formula; space group; case; method; remark; result
Ga₇P₃AsSb₃; #44; -; PBEsol; -; formation energy 0.0 eV per atom
Pb3FeNb2O9; P-3m1; on the lattice of Ba3FeNb2O9; r2SCAN+rVV10; -; "density of states within about 0.4 eV of the Fermi level 0.146 states/eV per atom; spin polarisation near the Fermi level -83.43 %; largest spin moment on one atom 3.690 μB"
Ba₂CaSe₃; #164; in the unit cell of Ba₂CaS₃; PBEsol; -; "elastic constant C33 93.21 GPa; elastic constant C44 52.30 GPa; Poisson's ratio (Hill average) 0.310; longitudinal speed of sound in a polycrystal 4.469 km/s; transverse speed of sound in a polycrystal 2.346 km/s; elastic Debye temperature 255.9 K"
Nb₂BiS₆; #12; -; MACE-MPA-0 (machine-learned potential); doubtful: it relaxed to a cell whose proportions differ from the given one's by over 8%; volume 24 Å³ per atom
ScNi; #221; -; PET-OMAD-S (machine-learned potential); -; "longitudinal speed of sound in a polycrystal 5.528 km/s; transverse speed of sound in a polycrystal 2.872 km/s; elastic Debye temperature 386.3 K"
InFeGaF6; C2; spins up-down-up-down; r2SCAN; -; magnetic moment 0.0 μB per atom
NiZn₂Al; #194; -; PBEsol+DMFT; -; "largest lasting moment of a d shell in the paramagnet 0.006 μB; largest instantaneous moment of a d shell 0.882 μB; mass enhancement of the quasiparticles 1.056"
SrCaNi₄F₁₂; #12; (001) plane strained biaxially by +2%, remaining dimensions unchanged; PBEsol; -; "largest spin moment on one atom 1.696 μB; mean in-plane stress, positive in tension 3.269 GPa"
FePd₇; #225; -; PBEsol; -; bulk modulus 202 GPa
Sr₂BiNbO₆; #12; -; r2SCAN; -; "transverse speed of sound in a polycrystal 2.842 km/s; elastic Debye temperature 386.4 K"
C₈H₁₄O₄; #1; (010) plane strained biaxially by +0.5%; rVV10; -; "energy relative to the unstrained cell 0.011 meV/atom; mean in-plane stress, positive in tension 0.086 GPa"
Mn₂Au₃; #139; (001) plane strained biaxially by +3%, remaining dimensions unchanged; rSCAN; -; computed band gap 0.0 eV
Li₂HgSiS₃Se; #8; -; PBEsol; -; "shear modulus (Hill average) 17.24 GPa; Young's modulus (Hill average) 45.61 GPa; Poisson's ratio (Hill average) 0.323; longitudinal speed of sound in a polycrystal 3.998 km/s; transverse speed of sound in a polycrystal 2.044 km/s"
CdHg₅SSe₅; #156; -; SOGGA11; -; bulk modulus 35 GPa
Pu; Fddd; +1.2% biaxial strain in the (010) plane; PBEsol; -; "density of states within about 0.2 eV of the Fermi level 2.020 states/eV per atom; mean Fermi velocity 2.503 10⁵ m/s; energy relative to the unstrained cell 6.227 meV/atom; mean in-plane stress, positive in tension 4.942 GPa"
CsTaCl₃; #194; -; PET-OMat-S (machine-learned potential); -; volume 29 Å³ per atom